Simulation summary

| Compound | Symmetry | System | Functional | Remark | Highest phonon wavenumber at q = 0 (without LO–TO splitting) [cm^-1] |
|---|---|---|---|---|---|
| Ge$_{5}$SSe$_{2}$Te$_{2}$ | R3m | - | DFT-PBEsol | without LO-TO splitting | 228 |
| LiC2O2 | C2/m | -1% biaxial strain in the (010) plane | DFT-r2SCAN | without LO-TO splitting | 1858 |
| W$_{3}$VCN | Imm2 | under biaxial strain of +1.5% in the (010) plane | PET-MAD-S 1.6 (machine-learned potential) | without LO-TO splitting | 695 |
| Zr$_{3}$Nb$_{3}$N$_{4}$ | R32 | - | DFT-PBEsol | without LO-TO splitting | 598 |
| BaCa$_{2}$S$_{3}$ | Immm | - | DFT-PBEsol | without LO-TO splitting | 309 |
| titanium disulphide (TiS$_{2}$) | P4$_{2}$/mnm | under 4 GPa | HISS | without LO-TO splitting | 450 |
| MgZr$_{3}$ | I4/mmm | - | PET-MAD-S 1.6 (machine-learned potential) | without LO-TO splitting | 245 |
| Zr$_{2}$N | I4$_{1}$/amd | under biaxial strain of +1.5% in the (001) plane | PET-OMat-S (machine-learned potential) | without LO-TO splitting | 522 |
| InAl$_{2}$P$_{2}$As | I$\bar{4}$m2 | - | SG4 | without LO-TO splitting | 419 |
| CGe$_{2}$Si$_{2}$ | R3m | - | PET-OMAD-S (machine-learned potential) | without LO-TO splitting | 715 |
| monoclinic intermetallic Au₂AgPdIn₂ | C2 | - | DFT-HSE06 | doubtful: the cells may differ in a second way, such as a distortion that only some of them made, so their differences needn't come from the stated change; without LO-TO splitting | 154 |
| Zn3S2Se | Cmc21 | - | DFT-r2SCAN | without LO-TO splitting | 325 |